Calculated properties

RPBE//r2SCAN+rVV10 predicts that the reaction SiH3Cl(g) → SiH3* + Cl* (dissociative adsorption) at two neighbouring atoms of a step's edge (bare Si and bare Si) on otherwise H-covered 4H-SiC(000-1) with bilayer steps (2.62 nm² cell) (remark: not checked against measurements; a structure isn't fully relaxed; its electronic state is in doubt) has an overall reaction energy, from the separated reactants to the product of -2.16 eV.
rev-vdW-DF2 on r2SCAN+rVV10 geometries predicts that a single W atom on free-standing graphene with a V_C monovacancy, 2% biaxial tensile strain (remark: the same calculation in r2SCAN+rVV10 missed its lab check) has an E_bind at the most favourable binding site, free-atom reference, positive when bound of 9.42 eV, an energy of the transition state for crossing the sheet, with the free atom as zero of -5.70 eV, an energy of the most strongly bound site measured from the adatom state on the pristine sheet of -8.61 eV and a transition-state energy for passing through the sheet, relative to an adatom on the pristine sheet of -4.89 eV.
r2SCAN on HSE06 geometries gives the point defect F_O in A-type lanthana (charge 0, spin 1/2, on the O site with 6 La at a mean 2.73 Å, about C3v symmetry, nucleus: La with 7 O at 2.33 to 2.75 Å, 3.86 Å from the atom with the most spin, mean of 3 alike) (remark: hardly checked against measurements for such a metal; this charge is never the stable one; the defect's images may have set the spin's place; the orbital term is left out, and may be large; the isotropic part lacks core polarization) an isotropic HFCC for lanthanum-139 of 13.4 MHz and an anisotropic HF constant b of ¹³⁹La (defined by A∥ = a + 2b) of 0.24 MHz.
r2SCAN with half a core hole predicts that the O atom (of those within 4 Å) whose 1s level changes most at an O vacancy (charge +2) in InGaZnO4 in the amorphous state (remark: such values missed their lab check; a learned potential made the glass; some sites include a lasting rearrangement of the glass) has a spectral center of mass of the oxygen K-edge XAS within 528–548 eV, after 1 eV broadening and alignment to the measured ZnO peak, mean over the 9 oxygen sites whose bonded neighbors are 1 indium, 1 gallium and 2 zinc of 538.64 eV, a centroid of the O K-edge X-ray absorption spectrum from 528 to 548 eV, broadened by 1 eV, aligned to the experimental peak of ZnO and averaged over the 3 O sites coordinated by 1 In and 2 Zn of 538.64 eV, an E_onset(defect) − E_onset(defect-free) for the O K edge of the same atom, averaged over 64 sites of -0.09 eV, an edge-onset shift ΔE in the O K-edge absorption spectrum versus the same atom in the defect-free host, lowest of 64 sites of -1.15 eV, a chemical shift of the O K absorption edge onset relative to the same atom with no defect (top of the range over 64 sites) of 0.95 eV and an O K-edge NEXAFS onset shift scatter (1σ, N = 64 sites) of 0.38 eV.
ωB97M-V/C-PCM//B3LYP-D4 gives the aqueous cleavage of the Si-Ge bond of SiH2F-GeH3 (a cluster model of SiGe) by F⁻ (3 further explicit waters, etchant at 1 mol/L, associative path) (remark: this method missed its lab check) a Gibbs energy change ΔG for forming the prereaction complex from the separated reactants at 25 °C of 49.3 kJ/mol, a Gibbs free energy at 25 °C of adduct intermediate Int1 referenced to the infinitely separated reactants of -9.0 kJ/mol, a Gibbs free energy of the second intermediate (adduct) relative to the separated reactants at 25 °C of 28.7 kJ/mol, a Gibbs free energy of TS3 (Si-Ge bond cleavage) relative to the separated reactants at 25 °C of 37.4 kJ/mol, a Gibbs free energy change ΔG from the free reactants to the 3rd intermediate (bond broken, central atom bearing a new group) at 25 °C of 8.4 kJ/mol and a free energy of the H-transfer transition state TS4 relative to the isolated reactants at 25 °C of 13.7 kJ/mol.
r2SCAN gives an In atom (with a share of the trapped electrons; neighbours O at 2.12, 2.16, 2.18 and 2.20 Å; nearest metal In at 3.09 Å; 2.07 Å from the defect) at an O vacancy (charge 0; the missing O was bonded to 3 In and 1 Zn; nearest metals In at 1.7 Å, In at 2.1 Å, Zn at 2.4 Å, In at 2.7 Å and Zn at 3.1 Å) in amorphous In-Ga-Zn oxide (In:Ga:Zn = 4:2:3) (remark: not checked against measurements; a learned potential made the glass; it may ionize in a larger cell; with the core hole its sign may differ) a ΔEB(In 1s, initial state) with respect to the pristine-film In average of -0.05 eV and a ΔEB(In 1s, initial state) with respect to the same site in the defect-free cell of 0.10 eV.
PBEsol gives a pseudomorphic Au film on Al(110) (remark: the same calculation in r2SCAN+rVV10 missed its lab check on wetting) a differential formation energy per atom of monolayer 1, unstrained bulk metal reference (wetting if negative) of -0.79 eV, a per-atom energy of added monolayer 2 with the unstrained bulk metal as zero of 0.19 eV, a per-atom energy of added monolayer 3 with the unstrained bulk metal as zero of 0.02 eV, a surface energy change Δγ at 1 ML, with the film metal referenced to its bulk of -1.11 J/m², a −E_ads per atom for the first monolayer, relative to free atoms (positive = bound) of 4.52 eV and an energy of the substrate-capped first monolayer relative to the uncapped overlayer, per film atom of 0.17 eV.
RPBE + dilute-defect thermodynamics with r2SCAN vibrations gives the point defect Ni_Si in trinickel silicide (Ni3Si) (#221) (remark: not checked against measurements; uses lower magnetic states in which it wasn't relaxed) a base-10 logarithm of the equilibrium number of defects per lattice site at 400 °C in the stoichiometric compound of -7.3, a log10 ceq (per lattice site) at 400 °C, Ni-rich by 0.2 at.% of -2.7 and a log10 ceq (per lattice site) at 400 °C, Si-rich by 0.2 at.% of -11.9.